Computed values

HSE06 hybrid DFT run on ZnIn₂S₄ (zinc indium sulfide) in P4̄2m finished: formation energy = -0.7 eV/atom
DFT (PBEsol) run on BaPd₄SnP₂ in P4/mmm, neutral point defect Va(P), 32-atom cell, from the pure elements finished: formation energy = 1.6 eV
PBEsol+DMFT run on A15 trimolybdenum silicide finished: largest lasting moment of a d shell in the paramagnet = 0.033 μB, largest instantaneous moment of a d shell = 1.739 μB
HLE16 run on ordered WS₁.₅Se₀.₅ in Pc, neutral point defect Wᵢ, 48-atom cell finished: calculated widest gap near the Fermi level = 0.653 eV, calculated gap between filled and empty levels = 0.366 eV
HSE06 hybrid DFT run on HfPt₃Pd₄ in C2/m, point defect Ta(Hf), 1 in 4 finished: density of states within about 0.4 eV of the Fermi level = 0.485 states/eV per atom
DFT (PBEsol) run on (010)-oriented K₅AuCl₄ surface in C2/m, 4.4 Å film finished: electron affinity = 1.4 eV
r2SCAN meta-GGA run on (112̄0)-oriented SrAs surface in P6̄m2, 14.4 Å film finished: mean distance to the nearest neighbour = 2.805 Å, distance between the film's outermost nuclei = 11.97 Å, shortest distance between two atoms = 2.499 Å
r2SCAN meta-GGA run on TiFeSi in Pnma, neutral point defect Va(Si), 24-atom cell finished: mean outward shift of the defect site's first shell of neighbours = -0.127 Å, largest shift of a host atom = 0.382 Å
DFT (PBEsol) run on TaMo₄CN₄ in P3m1, point defect Cr(Mo) (site 1 of 4), 25% Cr finished: density of states within about 0.4 eV of the Fermi level = 0.503 states/eV per atom
LAK run on Ta₂WMoO₁₁ in R3m, point defect Nb(Ta) (site 2 of 2), 1 in 4 (remark: doubtful: it includes the strain energy of another functional's geometry) finished: substitution energy = 1.5 eV
DFT (PBEsol) run on (112̄0)-oriented La₆Co₂Ni surface in P3̄1m, 10.3 Å film finished: work function = 2.7 eV
r2SCAN meta-GGA run on Ba₂ZnGa₄Ge₃ in P4̄m2, neutral point defect Zn(Ga) (site 3 of 3), 30-atom cell, from the pure elements finished: formation energy = 0.1 eV
MS-PBEl run on (001)-oriented KAlS₂ surface in C2/c, 10.1 Å film finished: ionization energy = 5.7 eV
PET-OMat-S (machine-learned potential) run on Hf4Ti2PdSb in Pm finished: transverse speed of sound in a polycrystal = 2.130 km/s, elastic Debye temperature = 262.9 K
DFT (PBEsol) run on Pd₃Zn₂O₈ in C2/m (remark: doubtful) finished: mean electron effective mass = 0.88 m_e
optB88-vdW run on Cr3Si in Pm-3n finished: density of states within about 0.4 eV of the Fermi level = 0.698 states/eV per atom
mBEEF run on ordered Mg₀.₅Hg₀.₅S in Pmn2₁ finished: formation energy = -0.9 eV/atom
HISS run on (100)-oriented RuPtNi₂ surface in I4̄m2, 5.4 Å film finished: work function = 5.2 eV
HSE06 hybrid DFT run on CaLaCuTe₃ in P2₁/m finished: lattice constant a = 8.874 Å, lattice constant b = 4.346 Å, lattice constant c = 10.12 Å, density = 5.410 g/cm³, mean distance to the nearest neighbour = 2.941 Å, β of the conventional cell = 100.5 °
rVV10 run on MgSnP in R-3m finished: density of states within about 0.2 eV of the Fermi level = 0.037 states/eV per atom
r2SCAN+D3(BJ)-ATM+SOC run on (101̄0)-oriented V₆Au surface in R3̄, 9.7 Å film finished: density of states within about 0.2 eV of the Fermi level = 1.114 states/eV per atom
HISS run on FeCoPtNi in I-4m2, (100) surface, 7.3 Å film finished: work function = 4.3 eV
HSE06+D3(BJ) run on ordered NbMoS₁.₅Se₂.₅ in Cm finished: density of states within about 0.4 eV of the Fermi level = 0.202 states/eV per atom
DFT-LDA run on (100)-oriented Pd₈AgZn₂ surface in C2/m, 13.1 Å film finished: calculated band gap = 0.0 eV
r2SCAN+rVV10 run on (110)-oriented RbCl₂F surface in P4/mmm, 11.2 Å film finished: ionization energy = 6.4 eV
SevenNet-l3i5 (machine-learned potential) run on KNaTlPO₄ in I4̄ finished: formation energy = -2.0 eV/atom
optB86b-vdW run on Pt2PdTe6 in P-31m, (11-20) surface, 10.5 Å film finished: density of states within about 0.2 eV of the Fermi level = 0.509 states/eV per atom
r2SCAN meta-GGA run on CuWO₄ (copper tungstate) in P2₁/c, (001) surface, 5.3 Å film (remark: not the ground state) finished: ionization energy = 7.5 eV
MACE-MPA-0 (machine-learned potential) run on Ta₃W₃Mo in R3m finished: elastic constant C44 = 122.8 GPa, Poisson's ratio (Hill average) = 0.351, longitudinal speed of sound in a polycrystal = 5.127 km/s, transverse speed of sound in a polycrystal = 2.459 km/s, elastic Debye temperature = 321.2 K
DFT (PBEsol) run on (112̄0)-oriented BaTaRhO₆ surface in P312, 7.9 Å film finished: largest spin moment on one atom = 0.318 μB
HSE06 hybrid DFT run on SrMgSe2 in R-3m, Lu substituting for Sr, 1 in 7 finished: calculated widest gap near the Fermi level = 3.037 eV, calculated gap between filled and empty levels = 0.000 eV
r2SCAN meta-GGA run on Nb5W4Mo in P4/mmm, (101) surface, 6.3 Å film finished: calculated band gap = 0.0 eV